r2SCAN predicts that an In atom (bonded to 5 O; 3.85 Å from the defect) at interstitial H (charge +1; as a hydroxyl; nearest metals Ga at 2.3 Å, In at 2.7 Å, In at 2.8 Å, Ga at 2.8 Å and In at 3.0 Å) in amorphous InGaZnO4 (remark: not checked against measurements; a learned potential made the glass; without the cell's charged background, about 0.2 eV higher per unit of positive charge; with the core hole its sign may differ) has an initial-state In 1s binding-energy shift (relative to its element's mean in the defect-free film) of -0.03 eV and an initial-state In 1s binding-energy shift (relative to the same atom without the defect) of 0.13 eV.